DFT results

formula  space group  functional  result
type-I clathrate Sr4Si23  -  r2SCAN  density of states at the Fermi level 0.43 per eV per atom
DyCoGa5  P4/mmm  r2SCAN  Im ε_inter at ħω = 0.5 eV 35; Im ε_inter at ħω = 0.75 eV 33; Im ε_inter at ħω = 1 eV 28; Im ε_inter at ħω = 1.25 eV 25; Im ε_inter at ħω = 1.5 eV 23; Im ε_inter at ħω = 2 eV 23
ZnBe2S3  Fdd2  r²SCAN shifted to the HSE06 gap  refractive index for 589 nm light polarised parallel to the a-axis 2.33; refractive index n along [010] at λ = 589 nm 2.33; n_c(589 nm) 2.32
Ca3CoSe4O12  I4_1/a  r²SCAN+U  shortest Se–O bond length 1.69 Å; shortest Co–O bond length 1.98 Å; shortest Ca–O bond length 2.32 Å
Sn4Ba3Ge2  C2/m  r2SCAN  ρλ figure of merit along the worst transport axis 846 ×10⁻¹⁶ Ω m²
CuPtLa2Si4  Amm2  r2SCAN  incompressibility 110 GPa
MgCoBr4  C2/m  r²SCAN+U+rVV10 shifted to the HSE06 gap  refractive index in the long-wavelength limit 1.92; ε_∞ 3.67; n at 589 nm 1.96; long-wavelength Δn 0.045; optical birefringence at 589 nm 0.050; Abbe coefficient 29
NbAcLiN3  C2/c  HSE06  computed band gap 1.78 eV
AcCsTe4  P4/nbm  r²SCAN+rVV10  normalized first moment of the occupied Te 5s projected density of states about the VBM -10.95 eV; 5p orbital population per Te atom (occupied states) 4.4; normalized first moment of the occupied Te 5p projected density of states about the VBM -2.44 eV
SnCuGdSe3  Cmcm  r2SCAN  net magnetic moment μ 0.00 Bohr magnetons per atom
Al4GaW  P6_322  r2SCAN  5d orbital population per W atom (occupied states) 5.5; mean energy of the filled tungsten 5d states measured from the Fermi level -2.36 eV; 4s orbital population per Ga atom (occupied states) 1.0; mean energy of the filled gallium 4s states measured from the Fermi level -6.98 eV; 4p orbital population per Ga atom (occupied states) 2.3; mean energy of the filled gallium 4p states measured from the Fermi level -4.35 eV
Bi2AgRb5  R-3m  r²SCAN+rVV10  mean atomic volume 42.3 Å³/atom